| compound | space group | method | remark | formation energy [eV/atom] |
|---|---|---|---|---|
| GaAl4P2N3 | C2 | PBEsol | - | -0.83 |
| Hf3 Se2 | I4/mmm, no. 139 | rVV10 | - | -0.87 |
| In3GaP2As2 | Cm | LDA | doubtful: it includes the strain energy of another functional's geometry | -0.22 |
| Au1 Pd2 Sn2 | P3m1, no. 156 | HSE06 | - | -0.49 |
| Br1 F2 Li1 | P6₃/mmc, no. 194 | PET-MAD-S 1.6 (machine-learned potential) | - | -1.79 |
| Rb2Cd2SSe2 | C2/m | optB86b-vdW | doubtful: it includes the strain energy of another functional's geometry | -0.93 |
| Cs3KAu2AsP | Pm | LDA | - | -0.55 |
| Ba2Lu2O5 | P4/mmm | LDA | doubtful: it includes the strain energy of another functional's geometry | -3.36 |
| Ba1 La1 Zn4 | F4̄3m, no. 216 | BEEF-vdW | - | -0.22 |
| Ag1 Al4 Cu2 Ir1 | P3m1, no. 156 | AM05 | doubtful: it includes the strain energy of another functional's geometry | -0.35 |
| SrPdAg | P-6m2 | mBEEF | doubtful: it includes the strain energy of another functional's geometry | -0.48 |
| Li2CdSnS3Se | Cm | HSE06 | - | -0.96 |
| Hf3TaAs | Pm-3m | SOGGA | - | 0.40 |
| SrCaCdTeO6 | Cm | r²SCAN | - | -2.15 |
| Li3YAs2 | P-3m1 | mBEEF | - | -1.15 |
| In2 Mg1 Se4 | I4̄2m, no. 121 | MS2 | doubtful: it includes the strain energy of another functional's geometry | -0.78 |